Calculated properties

formula & symmetry & system & method & remark & change of the net moment by a vacancy [μB] \\
\hline
Ho$_{2}$TeS$_{2}$ & P$\bar{3}$m1 & neutral V$_\text{S}$ center & DFT-r2SCAN & 4f moments left out & 0.00 \\
BiNiO(AsO$_{4}$) & P2$_{1}$/c & neutral V$_\text{Ni}$ center & r2SCAN+U & - & 2 \\